{"compound": "Co3IrTe8", "space_group": "#12", "method": "r2SCAN+rVV10", "CIELAB lightness L*": 78, "CIE 1976 a* coordinate": -2, "CIELAB b*": 2, "CIE 1976 a,b chroma": 3}
{"compound": "ZnMnRuO6", "space_group": "#102", "method": "r2SCAN+U", "E_hull [meV atom⁻¹]": 73, "mass density [g/cm3]": 5.80}
{"compound": "SrFe(CO3)2", "space_group": "#2", "method": "r2SCAN+U", "C45 [GPa]": 0.6, "C46 [GPa]": -9.7, "C56 [GPa]": -20.1}
{"compound": "NbCoSi", "space_group": "#129", "method": "DFT-r2SCAN", "ε′(633 nm)": 1.3, "ε″(633 nm)": 23}
{"compound": "Y2Pt8As", "space_group": "#38", "method": "DFT-r2SCAN", "yttrium 4d occupation number per atom": 1.9, "occupied Y 4d band center relative to the Fermi level [eV]": -3.24, "platinum 5d occupation number per atom": 8.9, "occupied Pt 5d band center relative to the Fermi level [eV]": -3.55, "arsenic 4s occupation number per atom": 1.6, "occupied As 4s band center relative to the Fermi level [eV]": -12.72}
{"compound": "K2ZnSi4O10", "space_group": "#19", "method": "DFT-r2SCAN", "potassium 3p occupation number per atom": 6.0, "VBM-referenced center of mass of the occupied K 3p partial DOS [eV]": -11.27, "zinc 3d occupation number per atom": 9.9, "VBM-referenced center of mass of the occupied Zn 3d partial DOS [eV]": -3.33, "silicon 3p occupation number per atom": 0.9, "VBM-referenced center of mass of the occupied Si 3p partial DOS [eV]": -4.68}
{"compound": "BaSr2Ag2Sn2", "space_group": "R-3m", "method": "DFT-r2SCAN", "calculated band gap with SOC [eV]": 0.00}
{"compound": "BaLaNiRuO6", "space_group": "#82", "method": "r2SCAN+U shifted to the HSE06 gap", "refractive index for 589 nm light polarised normal to the c axis": 2.58, "index of refraction along c at a wavelength of 589 nm": 2.60}
{"compound": "MgBi2", "space_group": "Cmcm", "method": "r2SCAN+rVV10", "spectral width of the indefinite-permittivity range [eV]": 0.00, "interband ε_2 averaged over 800–2500 nm": 46}
{"compound": "RbNpS2", "space_group": "P63/mmc", "method": "r2SCAN+rVV10", "VBM-referenced center of mass of the occupied S 3p partial DOS [eV]": -3.29}
{"compound": "Cu3SnSeS3", "space_group": "#8", "system": "119Sn Mössbauer resonance", "method": "DFT-r2SCAN", "isomer shift at Sn nuclei (CaSnO3 or SnO2 standard) [mm/s]": 1.74, "quadrupole splitting (QS) at the Sn site [mm/s]": 0.09, "electric field gradient V_zz at Sn [×10²¹ V/m²]": -1.00, "electric field gradient asymmetry η at the tin nucleus": 0.41}
{"compound": "Na3Br2Cl", "space_group": "#71", "method": "r2SCAN+rVV10", "C44 [GPa]": 11.7, "C55 [GPa]": 23.0, "C66 [GPa]": 11.8}